Computed values

According to rSCAN, Sc2WB6 (P6/mmm) has a DOS near EF (about ±0.2 eV) of 0.117 states/eV per atom.
At the optB88-vdW level, Nb3Pd2 (I4/mmm) (biaxially strained by +1.5% in the (001) plane) shows a DOS near EF (about ±0.2 eV) of 0.825 states/eV per atom.
According to optB86b-vdW, In2AlNSb2 (P3m1) has a DOS near EF (about ±0.2 eV) of 0.200 states/eV per atom.
At the HSE level, TiNbCu3Al3 (P4mm) shows a DOS near EF (about ±0.2 eV) of 0.459 states/eV per atom.
According to r²SCAN, Ru3Si2 (P-3m1) has a DOS near EF (about ±0.2 eV) of 0.999 states/eV per atom, an isotropically averaged Drude plasma energy of 6.242 eV, a bare in-plane plasma frequency ωp,ab of 6.582 eV, a Drude plasma energy ħω_p along the c axis of 5.501 eV, a ρ × λ (directional average) of 6.252 10⁻¹⁶ Ω m² and a ρλ perpendicular to the c-axis of 5.765 10⁻¹⁶ Ω m².
At the GGA-PBEsol level, CaLaZn (I4mm) shows a DOS near EF (about ±0.2 eV) of 0.816 states/eV per atom, a mean carrier speed at the Fermi energy of 2.928 10⁵ m/s, a Voigt–Reuss–Hill shear modulus of 21.29 GPa, a VRH-averaged elastic modulus E of 52.42 GPa, an elastic stiffness constant C11 of 57.87 GPa and an elastic stiffness constant C12 of 16.58 GPa.
At the SG4 level, ZrTaSi (I4/mmm) (sheared by +4.5% between the [001] and [100] axes) shows a DOS near EF (about ±0.2 eV) of 0.505 states/eV per atom, a strain energy per atom of 10.00 meV per atom and a τ of 3.997 GPa.
According to DFT-LDA, WZrS2Se2 (P3m1) (biaxially strained by -0.8% in the (0001) plane) has a DOS near EF (about ±0.2 eV) of 0.261 states/eV per atom.